Calculated properties

At the HSE06 ΔSCF on r²SCAN+rVV10 geometries level, a surface Hf atom (bonded to 7 O; 3.1 Å below the adsorbate-free surface's top heavy atom) beside intact adsorbed TiF4 on am-HfO2 with a surface OH concentration of 6.7 per nm² (coverage 0.84 per nm²) (remark: its lab check passed, but had no case like this; one small patch, and a learned potential made the glass; partly dissociated, with a bond stretched by over 18%; a bond of the surface opens; less sure for a transition metal in a compound) shows a XPS chemical shift of Hf 4f7/2 from the substrate component of 0.59 eV.